compound	theory	remark	result
amorphous Si₂₃.₈Zr₇.₆P₁.₇O₆₆.₉	r2SCAN+rVV10	a learned potential made the glass	harmonic lattice specific heat C_V at 100 K 0.241 J/g·K; harmonic lattice specific heat C_V at 150 K 0.369 J/g·K; harmonic lattice specific heat C_V at 200 K 0.473 J/g·K; harmonic lattice specific heat C_V at 250 K 0.559 J/g·K; harmonic lattice specific heat C_V at room temperature 0.630 J/g·K; harmonic lattice specific heat C_V at 400 K 0.737 J/g·K
amorphous (La₀.₉Al₀.₁)₂O₃	r2SCAN+rVV10	a learned potential made the glass	optical relative permittivity ε_opt 4.17; static dielectric constant κ 26.7